- gas-phase dissociative electron attachment e⁻ + SiMe2(iBu) → SiMe(iBu) + CH3⁻: CCSD(T)//ωB97X-D3(BJ) (remark: not checked against measurements) thermochemical threshold at 0 K 2.58 eV
- (2,4-dimethylpentadienyl)(ethylcyclopentadienyl)ruthenium adsorbed on bare β-Mo2N(001), coverage 0.69 per nm², intact: vdW-DF2 (remark: partly dissociated, with a bond stretched by over 18%; the surface is metastable, as it has a lower form) shortest Ru-Mo bond length between adsorbate and surface 2.37 Å
- reaction Ru(acac)2(CO)2(g) + 19/3 O3(g) → Ru(s) + 6 CO2(g) + 6 CO(g) + 7 H2O(g), acac: acetylacetonate: r2SCAN+rVV10//rev-vdW-DF2 (remark: this method missed its lab check, putting depositions too far uphill) E_elec(products) − E_elec(reactants) -42.46 eV, ΔG_rxn (200 °C, each gas at 1 bar) -50.93 eV, ΔG_rxn (300 °C, each gas at 1 bar) -52.65 eV, ΔG_rxn (400 °C, each gas at 1 bar) -54.33 eV
- monoclinic Ga2O3, O interstitial, in its lowest form at each charge: r²SCAN (remark: the supercell may bias an open shell's anisotropy; not checked against measurements) algebraically smallest eigenvalue of Pij, the elastic dipole tensor, in the +1 charge state with EF at the valence-band edge (positive if the crystal expands) 7.0 eV, intermediate principal double-force moment of the defect (elastic dipole, positive = expansive), charge +1, Fermi level at the top of the valence band 9.7 eV, maximum eigenvalue of the elastic dipole tensor Pij for q = +1 and EF = E_VBM (positive = expansive) 14.6 eV